DFT results

* Ag(100) on a RuAs₂(101) substrate: r²SCAN+rVV10 (remark: this method failed a lab check: work of separation) work of separation 1.96 J/m²
* Pm-3m LaZn(100) on F-43m CuBr(100): r²SCAN+rVV10 with HSE06 band edges (remark: this method failed a lab check: a barrier's change between two metals on one substrate) electron barrier 1.11 eV, hole barrier 1.08 eV
* Mn₂Au(001) on an Ag₃PS₄(100) substrate, fit 2: r²SCAN+rVV10 shortest distance across 2.31 Å, interface dipole -1.28 eV
* SnTe(110) on a Pr₂O₂Te(103) substrate: r²SCAN+rVV10 work of separation 0.626 J/m², shortest distance across 2.17 Å, interface dipole 0.776 eV
* rhombohedral diantimony triselenide: r²SCAN+rVV10 magnetic moment 0.00 μB/atom
* Sr₂ZnN₂(001) on a Ca₄Al₆O₁₃(100) substrate: r²SCAN+rVV10 work of separation 1.52 J/m², shortest distance across 1.81 Å, interface dipole -0.0623 eV
* Hf₃Al₃C₅(0001)/SrZnO₂(100) Schottky contact, fit 2: r²SCAN+rVV10 with HSE06 band edges (remark: this method failed a lab check: a barrier's change between two metals on one substrate) electron barrier 1.84 eV, hole barrier 2.02 eV
* Bi₂Se₃O₁₀(111̄) on a CuInTe₂(110) substrate: r²SCAN+rVV10 work of separation 0.411 J/m², shortest distance across 2.07 Å, interface dipole 0.678 eV